compound	symmetry	method	remark	DOS within ~0.4 eV of EF [states/eV per atom]
GaIn5Sb6	C2/m, monoclinic	DFT (PBE)	doubtful	0.557
NbCo6Ge6	P6/mmm	DFT (PBEsol)	-	0.764